Computed values

Formula & Method & Remark & V_W migration barrier along [1-10] [eV] & V_W migration barrier along [11-4] [eV] \\
\hline
W self-diffusion along the Σ9 (221)[1-10] symmetric tilt grain boundary in bcc W & r2SCAN & this method missed its lab check & 0.83 & 1.89 \\